{"compound": "Ca2Al4Se3S5", "space_group": "P1", "method": "HISS", "remark": "doubtful: it includes the strain energy of another functional's geometry", "mixing energy relative to CaAl2Se4 and CaAl2S4 in the Cccm structure [meV/atom]": 9.331}
{"compound": "Ca2Al4SeS7", "space_group": "Pm", "method": "LDA", "remark": "doubtful: it includes the strain energy of another functional's geometry", "mixing energy relative to CaAl2Se4 and CaAl2S4 in the Cccm structure [meV/atom]": 4.956}